Simulation summary

HSE06 run on GaNbO₄ in P1, P1 order with 65% unlike pairs (remark: doubtful: it includes the strain energy of another functional's geometry) finished: energy relative to the C2/m ordering = 57.00 meV/atom
LDA run on WSn2S4Se2 in P1, P1 order (remark: doubtful: it includes the strain energy of another functional's geometry) finished: energy relative to the C2/m ordering = -65.93 meV/atom